Calculated properties

r2SCAN+U run on CoInF6 (P-1) finished: bulk-to-shear modulus ratio = 1.03, P-wave velocity V_P = 3.84 km/s, transverse sound velocity = 2.50 km/s, Debye velocity = 2.74 km/s, Θ_D = 346 K, minimum lattice thermal conductivity κ_min = 0.89 W/m·K
r2SCAN run on cubic intermetallic HgTl (Pm3̄m, no. 221) finished: PDOS(E_F) of mercury 5d orbitals per eV per atom of Hg = 0.020, PDOS(E_F) of thallium 6s orbitals per eV per atom of Tl = 0.053, PDOS(E_F) of thallium 6p orbitals per eV per atom of Tl = 0.80
r2SCAN shifted to the HSE06 gap run on monoclinic InNa₃O₈P₂ (C2/m, no. 12) finished: refractive index at 589 nm at 32° to the c axis = 1.62, real part of the refractive index for E ∥ b at 589 nm = 1.62, index of refraction at 589 nm along a principal axis tilted 32° from a = 1.64
HSE06 run on monoclinic rubidium calcium niobium sulfide (RbCaNbS₄) (P2₁/m, no. 11) finished: calculated direct band gap = 3.03 eV, calculated E_g (with SOC) = 2.96 eV
r2SCAN run on monoclinic sodium palladium rhodium selenide (Na₂PdRh₂Se₆) (C2/m, no. 12) finished: energy separation ΔE to the next valence band = 0.07 eV
r2SCAN+U run on tetragonal Ca₂Cl₂CuO₂ (I4/mmm, no. 139) finished: distance to the convex hull = 0.0 meV per atom, calculated density = 3.63 g/cm3
r2SCAN+rVV10 run on orthorhombic barium beryllium bromide (BaBeBr₄) (Pnna, no. 52) finished: main component V_zz of the EFG tensor at Ba = 3.15 ×10²¹ V/m², η_Q(Ba) = 0.55, magnitude of the Ba quadrupole coupling constant = 18.0 MHz, maximum barium nuclear quadrupole resonance (NQR) frequency = 9.44 MHz, main component V_zz of the EFG tensor at Be = -0.054 ×10²¹ V/m², η_Q(Be) = 0.51
r2SCAN run on orthorhombic intermetallic CaIrInSn (Amm2, no. 38) finished: elastic stiffness constant C11 = 117 GPa, elastic stiffness constant C12 = 82.9 GPa, elastic stiffness constant C13 = 50.8 GPa, elastic stiffness constant C22 = 148 GPa, elastic stiffness constant C23 = 48.1 GPa, elastic stiffness constant C33 = 115 GPa